Calculations on Sr4SbPBr2 (P21/m) with DFT (r2SCAN) (remark: doubtful) yield an average electron effective mass of 0.43 m₀.

With LAK, we obtain for Lu2AlNbO7 (Cm) (remark: doubtful) an average electron effective mass of 2.81 m₀.

With DFT (r2SCAN), we obtain for silica (No. 182) (-1.6% uniaxial strain along [11-20]) an average electron effective mass of 0.57 m₀. Experimentally, SiO2 (amorphous) has an electron mass of 0.5 m_e (film, tunnelling effective mass, thermally grown thin oxide, Fowler-Nordheim tunnelling).

With r2SCAN+rVV10, we obtain for Mo4Te7Se (No. 8) (remark: doubtful) an average electron effective mass of 0.65 m₀.

Calculations on brannerite-type ZnV2O6 (C2/m) (+3% biaxial strain in the (010) plane) with DFT (r2SCAN) (remark: doubtful) yield an average electron effective mass of 1.75 m₀.

With DFT (LDA), we obtain for lanthanum scandium indium oxide (La2ScInO6) (No. 12) an average electron effective mass of 0.89 m₀.

With SG4, we obtain for GeSi5 (No. 21) (remark: doubtful: the gap is so narrow that the bands may be inverted) an average electron effective mass of 0.31 m₀.

Calculations on LaScOS2 (No. 129) (on the lattice of LaScOSe2) with DFT-PBEsol yield an average electron effective mass of 0.52 m₀.

With rVV10, we obtain for C8H18N2Te4 (No. 12) (+1.5% biaxial strain in the (100) plane) an average electron effective mass of 1.21 m₀.

With DFT (r2SCAN), we obtain for magnesium copper indium sulfide (Mg2CuInS4) (No. 121) an average electron effective mass of 0.23 m₀.

With SCAN+rVV10, we obtain for Sn2SSe3 (No. 31) (remark: doubtful) an average electron effective mass of 0.31 m₀.

With DFT (r2SCAN), we obtain for Zn4PbGeO8 (No. 12) an average electron effective mass of 0.23 m₀.